1. YAlPAs [Cm]: r²SCAN mean distance from the Y site to its 4 nearest neighbours 2.821 Å
2. YCO [C2/m]: GGA-PBEsol mean distance from the Y site to its 4 nearest neighbours 2.244 Å